clean (110) surface of tungsten, reaction MoO2(acac)2 → MoO2(acac)* + acac* (MoO2(acac)2 = bis(acetylacetonato)dioxomolybdenum), lateral cell area: 1.48 nm² / r2SCAN+rVV10 (remark: this method missed its lab check on barriers; a higher saddle may lie on the way; other bonds change too; the adsorbed molecule has a nearly broken bond) / activation barrier (from the adsorbed state): 0.82 eV
amorphous SiO2 with 4.1 OH/nm², reaction O-H* + Mo(NMe2)4 → O-Mo(NMe2)3* + HNMe2 (Mo(NMe2)4 = tetrakis(dimethylamido)molybdenum) at a full inhibitor layer of (dimethylamino)trimethylsilane (bound by SiMe3(NMe2) + H* → SiC3H9* + C2H7N; 2.8 per nm²), supercell area 1.45 nm², p_gas = 10 Pa / transition-state theory on r2SCAN+rVV10 (remark: not checked against measurements; from a constrained structure, not a true saddle; one patch of a glass that a learned potential made; the slab has a lower form; with estimated vibrations) / log10 of the net rate per site in s⁻¹, ignoring competing reactions (150 °C): -28.6 / log10 of the net rate per site in s⁻¹, ignoring competing reactions (250 °C): -24.1 / log10 of the net rate per site in s⁻¹, ignoring competing reactions (350 °C): -21.0
InGaZnO4 quenched into the amorphous state at 270 K ps⁻¹, Zn atom (bonded to 5 O; to 4 O without the defect; 3.71 Å from the defect) at interstitial H (charge -1; as a hydroxyl; nearest metals Ga at 2.5 Å, In at 2.7 Å, Zn at 3.0 Å, In at 3.4 Å and In at 3.5 Å) / LAK on r2SCAN geometries (remark: such values missed their lab check; a learned potential made the glass; it may ionize in a larger cell; metals trap two of the electrons, and in HSE06 such forms are almost never as stable as charge +1) / quadrupole coupling C_Q of ⁶⁷Zn: 23.3 MHz
O-site N dopant in amorphous InGaZnO (In/Ga/Zn = 2/1/1), at an O position whose bonds measured 1.83 and 1.88 Å to Ga and 2.12 Å to In before the defect was introduced / HSE06 (relaxed in HSE06) (remark: a learned potential made the glass; not checked against measurements, and a related check on crystals missed; one site in one model) / effective correlation energy U: -0.25 eV
cubic AlNi3 (space group Pm-3m, cubic), point defect Cl_i, another low site, Cl next to 6 Ni, host Ni displaced off the lattice sites, 1.21 Å from the nearest ideal Ni site / r²SCAN (remark: run without spin, though r2SCAN would give the crystal moments) / shortest Cl-Ni distance: 1.99 Å
alpha-Ga2O3, point defect In_Ga, defect charge q = 0, orientation-averaged / HSE06 (partly with r2SCAN force constants) + T-matrix and Boltzmann transport (remark: the same calculation in r2SCAN missed its lab check) / threshold defect concentration (lowering the lattice thermal conductivity at 300 K by 10%): 2.7e+20 cm⁻³
Zn(C2H5)F on Ir(111) / r2SCAN+rVV10//rev-vdW-DF2 (remark: the same calculation in rev-vdW-DF2 missed its lab check; some starts fell apart, so it may be short-lived) / adsorption energy (negative if bound): -1.76 eV / formation energy (against Zn(s), CH4(g), HF(g) and H2(g)): 0.34 eV
hcp-Ru asymmetric 22° (10 -9 -1 7)/(5 -11 6 7) grain boundary with O impurities, lowest-energy configuration from the search, coverage 1.69 nm⁻² / r2SCAN + Landauer transport (remark: this method missed its lab check on pure metals' clean boundaries; the solute changed the boundary's structure) / specific resistance added to the clean boundary's: 0.061 fΩ m² / specific resistance: 0.724 fΩ m² / mean electron reflection probability (incident from the (10 -9 -1 7) grain): 52.9 % / mean electron reflection probability (incident from the (5 -11 6 7) grain): 54.0 % / Landauer conductance per area: 0.7392 ×10¹⁵ S/m²
gaseous Ta(SH)⁻, quartet, anion of: (sulfanyl)tantalum / PBE0-D3(BJ)//ωB97X-D3(BJ) (remark: the doublet is spin-contaminated, so the true gap may differ much) / electronic energy of the doublet relative to the quartet: 0.51 eV
gas-phase dissociative electron attachment e⁻ + PH2(OiPr) → PH(OiPr)⁻ + H / B2GP-PLYP-D3(BJ)//ωB97X-D3(BJ) (remark: not checked against measurements) / thermochemical threshold energy at 0 K: 2.44 eV
Ta(CH3C(CH2)CH3)I4 adsorbed on Al3Ta(110) terminated by a layer of Al atoms / rev-vdW-DF2 (remark: this method missed its lab check) / formation energy (against Ta(s), CH4(g), HI(g) and H2(g)): -1.78 eV
surface decomposition of CH3CH(CH2)NC(CH3)NCH(CH3)CH3* to CH3CH(CH3)NC(CH3)NC(CH2)CH3* + H* on the Al termination of θ-CuAl2(001) / r2SCAN+rVV10//rev-vdW-DF2 (remark: the same calculation in rev-vdW-DF2 missed its lab check) / activation barrier from the adsorbed reactant: 0.97 eV
antipolar orthorhombic (Pbca) HfO2 with Y on 6.25% of the cation sites, Si on 3.12% of the cation sites and compensating vacancies on 1.56% of the O sites, stress-free, one quasi-random Hf29Y2SiO63 cell / HSE06 on r2SCAN+rVV10 geometries (remark: not checked against measurements) / calculated band gap (counting any defect levels): 5.9 eV
gas-phase reaction Fe(CO)4(CNMe) → Fe(CO)4 + CNMe, CNMe: methyl isocyanide / PBE0-D3(BJ) (remark: this method missed its lab check; a ground state's spin is unsure) / bond dissociation enthalpy at 298 K: 176.6 kJ/mol / reaction entropy at 298 K and 1 bar: 168 J/(mol K)
amorphous Si3N4 with 4.3 NH2 and 4.3 NH per nm², reaction [C2H2N3]* + HfCp(NMe2)3 → NMe2* + [C2H2N3]Hf(C5H5)(NMe2)2 (HfCp(NMe2)3 = (cyclopentadienyl)tris(dimethylamido)hafnium) at a full inhibitor layer of 1,2,4-triazole (bound by triazole + NH2* → C2H2N3* + NH3; 3.4 per nm²), 1.16 nm² cell / HSE06-D3(BJ)//r2SCAN+rVV10 (remark: not checked against measurements; from a constrained structure, not a true saddle; its edge-sharing tetrahedra may be unusually reactive; one patch of a glass that a learned potential made; the slab has a lower form) / transition-state energy (relative to the separated reactants): 0.25 eV / activation barrier (from the adsorbed state): 1.07 eV
isolated neutral Na–Cu diatomic system, collision: head-on, energy: CM frame, electronic state: lowest found / scalar-relativistic r2SCAN (remark: not checked against measurements) / distance of closest approach (at 1 eV): 1.709 Å / distance of closest approach (at 3 eV): 1.562 Å / distance of closest approach (at 10 eV): 1.326 Å / distance of closest approach (at 30 eV): 1.098 Å / distance of closest approach (at 100 eV): 0.859 Å / distance of closest approach (at 300 eV): 0.634 Å